Computed values

With RPBE, we obtain for C14 ZrMn2 (space group P63/mmc) a density of states within about 0.4 eV of the Fermi level of 1.173 states/eV per atom, a spin polarisation near the Fermi level of 20.27 % and a largest spin moment on one atom of 1.812 μB. Calculations on triclinic CoAg4 (space group P-1) with PBE yield a density of states within about 0.4 eV of the Fermi level of 0.728 states/eV per atom and a largest spin moment on one atom of 1.739 μB. With optB88-vdW, we obtain for tetragonal Cd8SnSiGe2 (space group I4/mmm) a density of states within about 0.4 eV of the Fermi level of 0.255 states/eV per atom. Calculations on rhombohedral In3GaN2As2 (space group R3m) with r2SCAN yield a density of states within about 0.4 eV of the Fermi level of 0.116 states/eV per atom. Calculations on Nb2WTaO8 (space group Pmmm) with r2SCAN yield a density of states within about 0.4 eV of the Fermi level of 0.421 states/eV per atom. With r2SCAN+D3(BJ), we obtain for hexagonal InB7N8 (space group P-6m2) (remark: doubtful) a density of states within about 0.4 eV of the Fermi level of 0.059 states/eV per atom. With PBEsol, we obtain for TaTiN2 (space group P-6) (+1.5% biaxial strain in the (0001) plane, other dimensions held) a density of states within about 0.4 eV of the Fermi level of 0.368 states/eV per atom, an energy relative to the unstrained cell of 9.716 meV/atom and a mean in-plane stress, positive in tension of 9.522 GPa. Calculations on B6N5P (space group Cm) (+0.8% biaxial strain in the (001) plane) with r2SCAN+rVV10 (remark: doubtful) yield a density of states within about 0.4 eV of the Fermi level of 0.089 states/eV per atom. With revPBE, we obtain for orthorhombic Hf2ZrNbO8 (space group Pmm2) (remark: doubtful) a density of states within about 0.4 eV of the Fermi level of 0.258 states/eV per atom. Calculations on ZrWNi (space group Imma) (no spin) with PBEsol yield a density of states within about 0.4 eV of the Fermi level of 1.230 states/eV per atom. Calculations on trigonal Sn3ReS6Se2 (space group P3m1) with revTPSS yield a density of states within about 0.4 eV of the Fermi level of 0.263 states/eV per atom. With r2SCAN+rVV10, we obtain for Ti3C2Si MAX phase a density of states within about 0.4 eV of the Fermi level of 0.300 states/eV per atom. With PBE, we obtain for monoclinic Hf2Zr5N7 (space group C2/m) (C2/m ordered phase, 48% dissimilar pairs) a density of states within about 0.4 eV of the Fermi level of 0.322 states/eV per atom and an energy relative to the C2/m order with 38% unlike pairs of 0.762 meV/atom. Calculations on Mg5Hg3 (space group P63/mcm) (+1.5% shear strain between [1-100] and [11-20]) with revTPSS (remark: doubtful) yield a density of states within about 0.4 eV of the Fermi level of 0.312 states/eV per atom. Calculations on rhombohedral TaCo3 (space group R-3m) with r2SCAN yield a density of states within about 0.4 eV of the Fermi level of 0.872 states/eV per atom. With PBE, we obtain for monoclinic In3Li5O4 (space group P2) a density of states within about 0.4 eV of the Fermi level of 0.134 states/eV per atom. Calculations on monoclinic Co6HfZr2Si6 (space group C2/m) with AM05 yield a density of states within about 0.4 eV of the Fermi level of 0.588 states/eV per atom. Calculations on trigonal Ba2LaFe3O9 (space group P-3m1) (10 GPa) with LDA yield a density of states within about 0.4 eV of the Fermi level of 0.343 states/eV per atom, a spin polarisation near the Fermi level of -47.90 % and a largest spin moment on one atom of 2.492 μB. With PBE, we obtain for tetragonal Sr2RuSnO6 (space group I4/m) a density of states within about 0.4 eV of the Fermi level of 0.333 states/eV per atom, a spin polarisation near the Fermi level of -84.60 % and a largest spin moment on one atom of 1.362 μB. With PBE, we obtain for trigonal Zr4Al2CN (space group P312) a density of states within about 0.4 eV of the Fermi level of 0.359 states/eV per atom. With PBE, we obtain for L10 MnNi (space group P4/mmm) (3 GPa) (remark: doubtful: the run may have ended in a false, metastable or unconverged electronic or spin state) a density of states within about 0.4 eV of the Fermi level of 0.906 states/eV per atom and a largest spin moment on one atom of 2.955 μB. With PBE+D3(BJ), we obtain for AgSbOTe (space group P3m1) (at 6 GPa) (remark: doubtful) a density of states within about 0.4 eV of the Fermi level of 0.409 states/eV per atom. Calculations on trigonal NbWSn2Se8 (space group P3m1) (6 GPa) with PBE yield a density of states within about 0.4 eV of the Fermi level of 0.417 states/eV per atom. With LDA, we obtain for orthorhombic CrTiCN (space group Pmmm) a density of states within about 0.4 eV of the Fermi level of 0.367 states/eV per atom and a largest spin moment on one atom of 1.841 μB.